Compound, Symmetry, Case, Method, Result
BiLa2Te, Pmmm, -, PET-OMat-S (machine-learned potential), volume per atom 35.5 Å³ per atom
Ru2CaBGe2, P4/mmm, -, HSE06 hybrid DFT, DOS within ~0.2 eV of EF 0.263 states/eV per atom
Ti2VSSe5, P3m1, on the lattice of Hf2VSSe5, sX-LDA, magnetization M 0.14 Bohr magnetons per atom
AlIn2P2Sb, P-3m1, -, PET-OMat-S (machine-learned potential), single-crystal elastic constant C44 29.88 GPa; Poisson's ratio (Voigt–Reuss–Hill average) 0.332; aggregate compressional wave velocity VP 4.242 km/s; isotropic aggregate VS 2.127 km/s; Debye temperature (elastic) 253.8 K